DFT results

r2SCAN+rVV10 shifted to the HSE06 gap predicts that GaSeBr7 (Pc) has a lowest photon energy with direct absorption coefficient α_dir ≥ 1 μm⁻¹ of 3.18 eV, a computed absorption threshold measured from the band-gap energy of 0.05 eV, a lowest photon energy with direct absorption coefficient α_dir ≥ 10 μm⁻¹ of 3.24 eV, a direct-transition absorption coefficient α(589 nm) of 0.00 per μm and a maximum theoretical PV efficiency for a 0.5-micrometer-thick absorber (direct absorption only) of 2.9 %. DFT-HSE06 predicts that RbCaInBr6 (P-31c) has a computed E_gap of 4.12 eV. DFT-r2SCAN gives L21 DyAu2In a 5d orbital population per Dy atom (occupied states) of 2.3, an occupied Dy 5d band center relative to the Fermi level of -3.03 eV, a 5d orbital population per Au atom (occupied states) of 9.6, an occupied Au 5d band center relative to the Fermi level of -4.87 eV, a 5s orbital population per In atom (occupied states) of 1.3 and an occupied In 5s band center relative to the Fermi level of -5.95 eV. DFT-r2SCAN gives SrAg2AsS4 (I222) (remark: elastically unstable) a second-order elastic constant C11 of 87.9 GPa, a second-order elastic constant C12 of 41.1 GPa, a second-order elastic constant C13 of 33.6 GPa, a second-order elastic constant C22 of 52.8 GPa, a second-order elastic constant C23 of 29.0 GPa and a second-order elastic constant C33 of 53.2 GPa. DFT-r2SCAN gives MnCo5 (P-62m) a manganese 3d density of states at the Fermi energy per eV per manganese atom of 0.49 and a cobalt 3d density of states at the Fermi energy per eV per cobalt atom of 0.63. r2SCAN+U predicts that MnV3(PO4)4 (Pm) has an electron effective mass m* of 6.20 m₀. DFT-r2SCAN gives Y2RuGaC (P4/mmm) a principal EFG component V_zz at the Y site of -15.0 ×10²¹ V/m², a η of the EFG at Y of 0.63, a principal EFG component V_zz at the Ru site of -23.5 ×10²¹ V/m², a η of the EFG at Ru of 0.00, a modulus of the ruthenium nuclear quadrupole coupling e²Qq/h of 261 MHz and a max. NQR freq. (Ru) of 78.4 MHz. DFT-r2SCAN gives MnAu3Al (Cmcm) a normalized volume derivative of the magnetic moment, (V/M)(dM/dV) of 0.36 and a hydrostatic bulk modulus of 133 GPa. DFT-r2SCAN gives La2PdPt (R-3m) a real part of the relative permittivity at 633 nm of -19 and an imaginary permittivity ε″ at 633 nm of 14. DFT-r2SCAN gives RbSc(CO3)2 (C2/c) an electron effective mass along b of 1.1 m₀, a conduction-band effective mass 6° off the bc-plane normal of 1.2 m₀ and an effective electron mass at 6° to the c direction of 3.1 m₀. DFT-r2SCAN predicts that V5Co (Cmmm) has a magnetic moment of 0.03 μB per atom. DFT-r2SCAN gives AgMn2Se4 (P2/m) a ρ × λ (worst axis) of 39.5 ×10⁻¹⁶ Ω m² and a current spin polarization of 100 %.